First-principles data

| Compound | Space group | System | Method | Result |
|---|---|---|---|---|
| ordered In₀.₅Ga₀.₅S₀.₇₅Se₀.₂₅ | P3m1 | - | r²SCAN | theoretical lowest direct band-gap energy E_dir 1.433 eV |
| YSc4InN6 | P-3m1 | - | r2SCAN0 | theoretical lowest direct band-gap energy E_dir 3.286 eV |
| TeBr₃ | Cm | at 0.5 GPa | LC-ωPBE | theoretical lowest direct band-gap energy E_dir 7.300 eV |
| Rb₃NbSeTe₃ | R3m | +1.2% biaxial strain in the (0001) plane | evGW0@r2SCAN | theoretical lowest direct band-gap energy E_dir 2.960 eV |
| ordered TlOCl₀.₅I₀.₅ | Pmm2 | - | HSE06+D3(BJ) | theoretical lowest direct band-gap energy E_dir 0.931 eV |
| MgInAlTe4 | I-4 | -1% uniaxial strain along [100] | PBE0-1/3 | theoretical lowest direct band-gap energy E_dir 3.445 eV |
| Li₆PO₅Br | F4̄3m | - | HSE06 | theoretical lowest direct band-gap energy E_dir 6.965 eV |
| ordered BaSe₀.₂₅Te₀.₇₅ | Pmmm | -2.4% biaxial strain in the (001) plane, other dimensions held | LDA | theoretical lowest direct band-gap energy E_dir 1.167 eV |
| Al2BP3 | P3m1 | -0.5% biaxial strain in the (0001) plane | DD-PBE0 | theoretical lowest direct band-gap energy E_dir 1.966 eV |
| ZnZrO3 | R-3 | - | vdW-DF-cx | theoretical lowest direct band-gap energy E_dir 4.024 eV |
| BaCa₂Br₆ | P3̄1m | +1.2% uniaxial strain along [0001] | HSE06 | theoretical lowest direct band-gap energy E_dir 5.933 eV; E(ε) − E(0) 0.214 meV/atom; σ_uniaxial (tensile > 0) 0.154 GPa |
| ordered Mg₀.₂₅Cd₀.₇₅S₀.₂₅Se₀.₇₅ | R3m | - | HSE06 | theoretical lowest direct band-gap energy E_dir 1.844 eV |